Calculated properties

crystal & space group & case & theory & remark & result \\
\hline
rock-salt NiH(110) slab & - & 3.9 Å thick & LDA & doubtful: it includes the strain energy of another functional's geometry & surface energy σ 2.28 J/m^2 \\
trigonal NbSi2 & P3_212, No. 153 & neutral vacant Nb site, supercell of 27 atoms & PBEsol & - & mean radial displacement of the defect's first coordination shell (positive outward) -0.060 angstrom; largest atomic shift in the host crystal 0.152 angstrom \\
orthorhombic WMo(010) slab & Imma, No. 74 & 8.9 Å thick & PBEsol & - & average distance from each atom to its closest neighbor 2.652 angstrom; z_max − z_min of the slab's atomic positions 6.522 angstrom; minimum interatomic distance 2.645 angstrom \\
trigonal Ru2PtNi(11-20) slab & P3m1, No. 156 & 8.1 Å thick & PBEsol & - & surface energy σ 2.99 J/m^2 \\